compound, symmetry, theory, result
Co2Zr3B2N3, I4/mmm, DFT (r2SCAN), mean net atomic charge of Co from Bader analysis -0.27 e; mean net atomic charge of Zr from Bader analysis 2.05 e; mean net atomic charge of B from Bader analysis 0.22 e; mean net atomic charge of N from Bader analysis -2.01 e
VPdPt2, I4/mmm, DFT (r2SCAN), ΔEf -0.49 eV/atom